MoN8Nb7 (#10) by DFT (PBE) (remark: doubtful: it includes the strain energy of another functional's geometry) -> formation energy -0.87 eV/atom
CdGe2HfO5 (#156) by DFT (PBE) (remark: doubtful: it includes the strain energy of another functional's geometry) -> formation energy -1.51 eV/atom
HfO8SiZr2 (#6) by DFT (PBE) (remark: doubtful: it includes the strain energy of another functional's geometry) -> formation energy -3.09 eV/atom
ScTaO4 (scandium tantalate) (#36) by DFT (PBEsol) (remark: doubtful: it includes the strain energy of another functional's geometry) -> formation energy -3.24 eV/atom
AgCo5Ni4 (#156) by r2SCAN+rVV10 (remark: doubtful: it includes the strain energy of another functional's geometry) -> formation energy 0.11 eV/atom
BaO6PbTi2 (#123) by DFT (r2SCAN) -> formation energy -2.96 eV/atom
CdMg2 (#225) by DFT (PBE) -> formation energy 0.03 eV/atom
MoO6W (#123) by DFT (PBE) -> formation energy -2.01 eV/atom
Co2Cu2Ni (#160) by DFT (PBEsol) -> formation energy 0.03 eV/atom
YGe2SbTe5 (P3m1) by rVV10 -> formation energy -0.46 eV/atom
wolframite-type ScNbO4 (P2/c) by WC (remark: doubtful: it includes the strain energy of another functional's geometry) -> formation energy -3.35 eV/atom
RbLiPb2Cl6 (P4/mmm) by DFT (LDA) -> formation energy -1.38 eV/atom